Within vdW-DF-cx, L21 Ru2VGe (remark: in its own antiferromagnetic order) is found to have a total magnetic moment per atom of 0.00 μB/atom.
Within r²SCAN+U, BaMnF4 (barium manganese fluoride) (space group Cmc2_1) (remark: in its own antiferromagnetic order) is found to have a total magnetic moment per atom of 0.00 μB/atom.
Within OFR2, CoGa3 (space group P42/mnm) is found to have a total magnetic moment per atom of 0.00 μB/atom.
Within SCAN, Ba4Ru3O10 (space group Cmce) (remark: in its own antiferromagnetic order) is found to have a total magnetic moment per atom of 0.00 μB/atom.
C15 NbCo2 (space group Fd-3m) was studied in revTPSS, where its total magnetic moment per atom equals 0.16 μB/atom.
Ta (tantalum) (space group Im-3m) was studied in SCAN, where its total magnetic moment per atom equals 0.00 μB/atom.
Within r²SCAN, FeOCl (space group Pmmn) (remark: in its own antiferromagnetic order) is found to have a total magnetic moment per atom of 0.00 μB/atom.
Within AM05, Cr23C6 (space group Fm-3m) is found to have a total magnetic moment per atom of 0.00 μB/atom.